{"compound": "clean (110) surface of InP", "system": "C atom (in C2H6In; bonded to 3 H and In; C-In 2.16 Å) of the adsorbed product of the step InMe3 → InMe2* + Me*, areal coverage of 0.68 per square nanometer", "method": "PBEsol ΔSCF on r2SCAN+rVV10 geometries", "remark": "not checked against measurements; the product may have lower forms", "ΔEB(C 1s) relative to gas-phase TMIn (C bound to 3 H and In) [eV]": -0.74}
{"compound": "α-cristobalite SiO2(101) with 4.9 single silanols per nm²", "system": "C atom (in C12H30HfN3; bonded to 2 H, N and C; one of 6 alike) of the adsorbed product of the step O-H* + Hf(NEt2)4 → O-Hf(NEt2)3* + HNEt2, coverage 0.61 per nm²", "method": "r2SCAN ΔSCF on r2SCAN+rVV10 geometries", "remark": "not checked against measurements; the product may have lower forms", "core-level C 1s binding-energy shift (relative to C bonded to 2 H, N and C in gaseous Hf(NEt2)4, a mean over 8 such atoms) [eV]": -0.15, "initial-state part of the C 1s shift (relative to C bonded to 2 H, N and C in gaseous Hf(NEt2)4, a mean over 8 such atoms) [eV]": 0.41, "final-state (screening) part of the C 1s shift (relative to C bonded to 2 H, N and C in gaseous Hf(NEt2)4, a mean over 8 such atoms) [eV]": -0.56}
{"compound": "fluorinated (1̄11) face of monoclinic-phase HfO₂ carrying 18.3 fluorine atoms per square nanometer", "system": "C atom (bonded to 3 H and C; C-C 1.52 Å) of intact adsorbed Hf(NEtMe)4, areal coverage of 0.76 per square nanometer", "method": "PBEsol ΔSCF on r2SCAN+rVV10 geometries", "remark": "not checked against measurements; the surface is metastable, as it has a lower form; a bond of the surface opens", "carbon 1s core-electron binding energy shift (ΔCEBE) from the C site with 3 H and one C as bonded neighbours in an isolated TEMAH molecule [eV]": 1.58}
{"compound": "bare hexagonal La2O3(0001)", "system": "C atom (bonded to H, 2 C and Hf; one of 5 alike) of intact adsorbed HfCp(NMe2)3, coverage 0.83 per nm²", "method": "HSE06 ΔSCF on r2SCAN+rVV10 geometries", "remark": "not checked against measurements; a little less sure, as it converged slowly", "BE(C 1s) − BE(C 1s of C bonded to H, 2 C and Hf in gaseous HfCp(NMe2)3) [eV]": -0.96}
{"compound": "pristine Ti(0001)", "system": "C atom (in C6H5CoO; bonded to O and Co, and to 3 Ti of the surface) of the adsorbed product of the step CoCp(CO)2 → Co(C5H5)(CO)* + CO*, areal coverage of 0.84 per square nanometer", "method": "PBEsol ΔSCF on r2SCAN+rVV10 geometries", "remark": "not checked against measurements; the product may have lower forms", "vacuum-referenced C 1s binding-energy shift ΔEb (adsorbate-free work function φ added) from C attached to O and Co in gaseous (η⁵-C₅H₅)Co(CO)₂ [eV]": -4.10}
{"compound": "(2×2)-O/Ru(0001) (0.25 ML, hcp hollow)", "system": "C atom (in CH3; bonded to 3 H, and to Ru of the surface) of the adsorbed product of the step InMe3 → InMe2* + Me*, areal coverage of 0.99 per square nanometer", "method": "r2SCAN ΔSCF on r2SCAN+rVV10 geometries", "remark": "not checked against measurements; the product may have lower forms", "work-function-corrected C 1s BE shift (adsorbate-free surface Φ added) relative to C coordinated to 3 H and one In in trimethylindium (TMI) vapor [eV]": -0.99, "initial-state part of the C 1s shift (relative to C bonded to 3 H and In in gaseous InMe3, after adding the adsorbate-free surface's work function) [eV]": 1.59, "final-state (screening) part of the C 1s shift (relative to C bonded to 3 H and In in gaseous InMe3, after adding the adsorbate-free surface's work function) [eV]": -2.58}
{"compound": "hydroxylated α-Al2O3(0001), with 15.3 bridging OH per nm²", "system": "C atom (bonded to 2 H, O and C; C-O 1.41 Å, C-C 1.52 Å; one of 3 alike) of intact adsorbed Ti(OEt)4, coverage 0.73 per nm²", "method": "HSE06 ΔSCF on r2SCAN+rVV10 geometries", "remark": "not checked against measurements", "core-level C 1s binding-energy shift (relative to C bonded to 2 H, O and C in gaseous Ti(OEt)4) [eV]": -0.77}
{"compound": "hydroxylated β-Ga₂O₃(010) surface with 5.8 terminal and 5.8 bridging OH groups per nm²", "system": "C atom (in C4H10AlO; bonded to 3 H and Al) of the adsorbed product of the step O-H* + AlMe2(OiPr) → O-AlMe(OiPr)* + CH4, areal coverage of 0.73 per square nanometer", "method": "PBEsol ΔSCF on r2SCAN+rVV10 geometries", "remark": "not checked against measurements; the product may have lower forms", "C 1s XPS chemical shift vs. gas-phase DMAI (its C bonded to 3 H and Al) [eV]": -1.27}
{"compound": "Si(100)-(2×1), with one F on each dimer atom", "system": "C atom (bonded to 3 H and Al; C-Al 1.97 Å; one of 2 alike) of intact adsorbed AlMe3, coverage 0.85 per nm²", "method": "PBEsol ΔSCF on r2SCAN+rVV10 geometries", "remark": "not checked against measurements; at best metastable, as a reacted form is lower", "C 1s core-level shift with respect to C bound to 3 H and Al in gaseous TMA [eV]": -1.29}
{"compound": "pristine Mo(110)", "system": "C atom (in C2H6FSi; bonded to 3 H and Si) of reacted SiMe3F (split into C2H6FSi (on Mo) and CH3 (on Mo)), areal coverage of 0.89 per square nanometer", "method": "r2SCAN ΔSCF on r2SCAN+rVV10 geometries", "remark": "not checked against measurements; other products may be lower", "core-level C 1s binding-energy shift (relative to C bonded to 3 H and Si in gaseous SiMe3F, after adding the adsorbate-free surface's work function) [eV]": -1.20, "initial-state part of the C 1s shift (relative to C bonded to 3 H and Si in gaseous SiMe3F, after adding the adsorbate-free surface's work function) [eV]": 0.96, "final-state (screening) part of the C 1s shift (relative to C bonded to 3 H and Si in gaseous SiMe3F, after adding the adsorbate-free surface's work function) [eV]": -2.16}
{"compound": "pristine Co(0001)", "system": "C atom (bonded to H, 2 C and Hf; one of 10 alike) of intact adsorbed HfCp2Cl2, areal coverage of 1.19 per square nanometer", "method": "RPBE ΔSCF on r2SCAN+rVV10 geometries", "remark": "not checked against measurements; the hole is probably overscreened in this small cell; a charge-transfer final state, so the main line may lie higher", "core-level C 1s binding-energy shift (relative to C bonded to H, 2 C and Hf in gaseous HfCp2Cl2, after adding the adsorbate-free surface's work function) [eV]": -0.61}
{"compound": "SiO₂ on polar 4H-SiC surfaces", "system": "C atom (bonded to 1 H at 1.08 Å and 3 Si at 1.85 to 1.86 Å; bonded to the added H; 3.9 Å into the 4H-SiC from the interface at the Si face (0001) of 4H-SiC) at a Si vacancy with added 3 H (charge -1; 3.4 Å into the 4H-SiC from the interface at the Si face (0001) of 4H-SiC) in a stack", "method": "HSE06 ΔSCF", "remark": "atoms' shifts narrowly missed their lab check; one small model of the interface", "C 1s binding energy shift with respect to the average in the interior of defect-free 4H-SiC [eV]": -0.54}
{"compound": "OH-terminated m-ZrO₂(1̄11) (4.5 bridging OH nm⁻²)", "system": "C atom (bonded to 3 H and C; one of 2 alike) of intact adsorbed AlMe2(OiPr), areal coverage of 0.75 per square nanometer", "method": "r2SCAN ΔSCF on r2SCAN+rVV10 geometries", "remark": "not checked against measurements; a bond of the surface opens", "C 1s binding energy shift relative to C bonded to 3 H and C in gas-phase AlMe2(OiPr) [eV]": -1.01, "initial-state part of the C 1s shift (relative to C bonded to 3 H and C in gaseous AlMe2(OiPr)) [eV]": 0.03, "ΔEFS, final-state contribution to the C 1s BE shift relative to C bonded to 3 H and C in gaseous DMAI [eV]": -1.04}
{"compound": "bare Cu(111)", "system": "C atom (in CH3Al; bonded to 3 H and Al) of the adsorbed product of the step AlMe2* → AlMe* + Me* (earlier: AlMe3 monomer dissociates at its bond to Me), coverage 1.14 per nm²", "method": "r2SCAN ΔSCF on r2SCAN+rVV10 geometries", "remark": "not checked against measurements; the product may have lower forms; the hole is probably overscreened in this small cell", "vacuum-referenced C 1s BE shift (adsorbate-free substrate's work function added) from the vapor-phase AlMe3 value for C with bonds to 3 H and Al [eV]": -0.76, "final-state (screening) part of the C 1s shift (relative to C bonded to 3 H and Al in gaseous AlMe3, after adding the adsorbate-free surface's work function) [eV]": -2.07}
{"compound": "hydroxylated w-ZnO(0001) with a bridging OH coverage of 5.6 nm⁻²", "system": "C atom (in C4H10Ga; bonded to 2 H, C and Ga; one of 2 alike) of reacted GaEt3 (split into C4H10Ga (on O) and C2H5 (on Zn)), areal coverage of 0.92 per square nanometer", "method": "HSE06 ΔSCF on r2SCAN+rVV10 geometries", "remark": "not checked against measurements; the slab has an unscreened polarization field; other products may be lower", "core-level C 1s binding-energy shift relative to C bonded to 2 H, C and Ga in gaseous GaEt3 [eV]": -2.75}
{"compound": "clean (100) surface of TiN", "system": "C atom (in C3H10NSi; bonded to 3 H and Si; one of 3 alike) of the adsorbed product of the step SiMe3(NHSiMe3) → SiMe3* + NHSiMe3*, areal coverage of 0.86 per square nanometer", "method": "r2SCAN ΔSCF on r2SCAN+rVV10 geometries", "remark": "not checked against measurements; the program warned about the relaxation's electronic state; the product may have lower forms; the hole is probably overscreened in this small cell; a charge-transfer final state, so the main line may lie higher", "core-level C 1s binding-energy shift (relative to C bonded to 3 H and Si in gaseous SiMe3(NHSiMe3), after adding the adsorbate-free surface's work function) [eV]": -1.31, "final-state (screening) part of the C 1s shift (relative to C bonded to 3 H and Si in gaseous SiMe3(NHSiMe3), after adding the adsorbate-free surface's work function) [eV]": -1.23}
{"compound": "pristine Ni(111)", "system": "C atom (in C2H5Zn; bonded to 3 H and C) of the adsorbed product of the step ZnEt2 → ZnEt* + Et*, areal coverage of 1.20 per square nanometer", "method": "PBEsol ΔSCF on r2SCAN+rVV10 geometries", "remark": "not checked against measurements; the product may have lower forms; the hole is probably overscreened in this small cell; a charge-transfer final state, so the main line may lie higher", "C 1s CLS (reference: C bonded to 3 H and C in gas-phase Et2Zn, work function φ of the adsorbate-free surface added) [eV]": -0.91}
{"compound": "amorphous Si₂N₂O slab with 1.7 NH₂/nm², 3.4 OH/nm² and 3.4 NH/nm² on its surface", "system": "C atom (in C5HF6O2, which has no bond to the surface; bonded to O and 2 C; one of 2 alike) of reacted hexafluoroacetylacetone (enol) (split into C5HF6O2 (with no bond to the surface) and H (on N)), areal coverage of 0.85 per square nanometer", "method": "r2SCAN ΔSCF on r2SCAN+rVV10 geometries", "remark": "not checked against measurements; one small patch, and a learned potential made the glass; the surface is metastable, as it has a lower form; other products may be lower", "core-level C 1s binding-energy shift (relative to C bonded to O and 2 C in gaseous Hhfac, a mean over 2 such atoms) [eV]": -2.67, "initial-state part of the C 1s shift (relative to C bonded to O and 2 C in gaseous Hhfac, a mean over 2 such atoms) [eV]": -1.61, "final-state (screening) part of the C 1s shift (relative to C bonded to O and 2 C in gaseous Hhfac, a mean over 2 such atoms) [eV]": -1.06}
{"compound": "clean (110) surface of RuAl", "system": "C atom (bonded to H and 2 C, and to Ru of the surface; one of 4 alike) of intact adsorbed MgCp2, areal coverage of 1.00 per square nanometer", "method": "r2SCAN ΔSCF on r2SCAN+rVV10 geometries", "remark": "not checked against measurements; partly dissociated, with a bond stretched by over 18%; at best metastable, as a reacted form is lower", "core-level C 1s binding-energy shift (relative to C bonded to H, 2 C and Mg in gaseous MgCp2, after adding the adsorbate-free surface's work function) [eV]": -1.30, "initial-state part of the C 1s shift (relative to C bonded to H, 2 C and Mg in gaseous MgCp2, after adding the adsorbate-free surface's work function) [eV]": 1.27, "final-state (screening) part of the C 1s shift (relative to C bonded to H, 2 C and Mg in gaseous MgCp2, after adding the adsorbate-free surface's work function) [eV]": -2.57}
{"compound": "4H-SiC", "space_group": "P6₃mc", "system": "substitutional sulfur on the carbon site adjacent to substitutional vanadium on the silicon site, 4H polytype, charge +3, on the C site with 4 Si at 1.89 Å and the Si site with 4 C at 1.88 to 1.89 Å, atom: C with 3 Si at 1.89 to 1.92 Å and 1 V at 1.90 Å, 1.9 Å from the defect", "method": "HSE06 ΔSCF on r2SCAN geometries", "remark": "such values missed their lab check", "C 1s binding energy shift with respect to the corresponding site in the pristine bulk [eV]": 1.27, "ΔEB(C 1s) relative to the perfect-crystal C site average [eV]": 1.25}
{"compound": "clean anatase-TiO₂(101) slab", "system": "C atom (in C3H7O; bonded to H, O and 2 C) of the adsorbed product of the step Ti(OiPr)4 → Ti(OiPr)3* + OiPr*, areal coverage of 0.86 per square nanometer", "method": "PBEsol ΔSCF on r2SCAN+rVV10 geometries", "remark": "not checked against measurements; the product may have lower forms", "core-level C 1s binding-energy shift (relative to C bonded to H, O and 2 C in gaseous Ti(OiPr)4) [eV]": -0.11}
{"compound": "amorphous Ta2O5 with 4.7 OH per nm²", "system": "C atom (in CH3AlCl; bonded to 3 H and Al) of the adsorbed product of the step O-H* + AlMe2Cl → O-AlMeCl* + CH4, coverage 0.79 per nm²", "method": "PBEsol ΔSCF on r2SCAN+rVV10 geometries", "remark": "not checked against measurements; one small patch, and a learned potential made the glass; the surface is metastable, as it has a lower form; the product may have lower forms", "C 1s XPS chemical shift vs. gas-phase Al(CH3)2Cl (its C bonded to 3 H and Al) [eV]": -2.32}
{"compound": "pristine Ir(111)", "system": "C atom (in CH3; bonded to 3 H, and to Ir of the surface) of the adsorbed product of the step OMe* → O* + CH3* (earlier: OMe is adsorbed alone), areal coverage of 0.98 per square nanometer", "method": "RPBE ΔSCF on r2SCAN+rVV10 geometries", "remark": "not checked against measurements; the product may have lower forms", "core-level C 1s binding-energy shift (relative to C bonded to 3 H and O in gaseous MeOH, after adding the adsorbate-free surface's work function) [eV]": -4.48}
{"compound": "amorphous Si3N4 with 4.3 NH2 and 4.3 NH per nm²", "system": "C atom (bonded to 3 H and N; C-N 1.46 Å) of intact adsorbed Hf(NMe2)4, coverage 0.86 per nm²", "method": "HSE06 ΔSCF on r2SCAN+rVV10 geometries", "remark": "not checked against measurements; one small patch, and a learned potential made the glass; the surface is metastable, as it has a lower form; a bond of the surface opens", "carbon 1s core-electron binding-energy shift relative to C bonded to 3 H and N in gaseous Hf(NMe2)4, averaged over 8 such atoms [eV]": -1.67}